bare ruthenium(0001), reaction Hf(MeCp)2Me(OMe) → C14H19HfO* + H* (by C-H scission; Hf(MeCp)2Me(OMe) = methoxo(methyl)bis(methylcyclopentadienyl)hafnium) at a full inhibitor layer of (dimethylamino)trimethylsilane (bound by SiMe3(NMe2) → SiC5H14N* + ½ H2; 1.9 per nm²), less one molecule per cell,, A = 1.57 nm² per cell by r2SCAN+rVV10 (remark: an unconfirmed saddle; other bonds change too; the inhibitors move aside, over an unknown barrier) → Bader net atomic charge of the reacting C at the saddle point -0.45 e, Bader net atomic charge of the reacting H at the saddle point -0.04 e
amorphous SiO2 film surface with an areal OH density of 4.1/nm², reaction [C3H8Si]H* + RuO4 → [C3H8Si]ORuO2(OH)* at a full inhibitor layer of (dimethylamino)trimethylsilane (bound by SiMe3(NMe2) + H* → SiC3H9* + C2H7N; 2.8 per nm²), less one molecule per cell,, A = 1.45 nm² per cell by r2SCAN+rVV10 (remark: one patch of a glass that a learned potential made; the slab has a lower form) → Bader net atomic charge of the reacting C at the saddle point -0.74 e, Bader net atomic charge of the reacting H at the saddle point 0.40 e
clean TiN(100) surface, reaction Et2S → C2H5S* + C2H5* (Et2S = diethyl sulfide), A = 1.16 nm² per cell by r2SCAN+rVV10 → Bader net atomic charge of the reacting C at the saddle point -0.10 e, Bader net atomic charge of the reacting S at the saddle point -0.41 e
bare copper(111), reaction HfCp2Me2 → C12H15Hf* + H* (by C-H scission; HfCp2Me2 = bis(cyclopentadienyl)dimethylhafnium), A = 0.88 nm² per cell by r2SCAN+rVV10 → Bader net atomic charge of the reacting C at the saddle point -0.34 e, Bader net atomic charge of the reacting H at the saddle point -0.10 e
bare tungsten(110), reaction Mo(cht)(CO)3 → C10H7MoO3* + H* (by C-H scission; Mo(cht)(CO)3 = tricarbonyl(cycloheptatriene)molybdenum) at a full inhibitor layer of 3-hexyne (bound by hexyne → C6H9* + ½ H2; 3.4 per nm²), A = 1.48 nm² per cell by r2SCAN+rVV10 → Bader net atomic charge of the reacting C at the saddle point -0.31 e, Bader net atomic charge of the reacting H at the saddle point -0.16 e
4H-SiC (000-1) surface with the remaining sites H-covered, reaction SiH3* → SiH2* + H* (decomposition of an adsorbed fragment; the group's H moves to a surface C atom that is two bonds from its site) at two neighbouring top atoms (C-SiH3 and bare C), A = 0.98 nm² per surface cell by r2SCAN+rVV10 → Bader net atomic charge on the reacting C atom, transition state -2.30 e, Bader net atomic charge on the reacting Si atom, transition state 2.46 e, Bader net atomic charge on the reacting H atom, transition state -0.30 e
disordered RuO2 layer on Ru(0001), with 3.8 OH per nm² (a model of ruthenium's native oxide), reaction SiMe3(NMe2) → C5H14NSi* + H* (by C-H scission; SiMe3(NMe2) = (dimethylamino)trimethylsilane), 1.57 nm² cell by r2SCAN+rVV10 (remark: one patch of a glass that a learned potential made) → Bader net atomic charge of the reacting C at the saddle point 0.32 e, Bader net atomic charge of the reacting H at the saddle point 0.37 e
amorphous Si3N4 with 4.3 NH2 and 4.3 NH per nm², reaction [C4H10N]H* + RuO4 → [C4H10N]ORuO2(OH)* at a full inhibitor layer of butylamine (bound by BuNH2 → C4H11N*; 1.7 per nm²), 1.16 nm² cell by r2SCAN+rVV10 (remark: one patch of a glass that a learned potential made; the slab has a lower form) → Bader net atomic charge of the reacting C at the saddle point -0.09 e, Bader net atomic charge of the reacting H at the saddle point 0.38 e
bare molybdenum(110), reaction MeSH → CH3S* + H* (by C-H scission; MeSH = methanethiol), A = 1.12 nm² per cell by r2SCAN+rVV10 → Bader net atomic charge of the reacting C at the saddle point -0.29 e, Bader net atomic charge of the reacting H at the saddle point -0.10 e
clean (111) surface of Rh, reaction Et* + H* → C2H6 (ligand's removal by adsorbed hydrogen; following C2H6 → Et* + H*), A = 0.99 nm² per surface cell by r2SCAN+rVV10 (remark: r2SCAN+rVV10's magnetism here may be an artefact) → Bader net atomic charge on the reacting C atom, transition state -0.12 e, Bader net atomic charge on the reacting H atom, transition state 0.01 e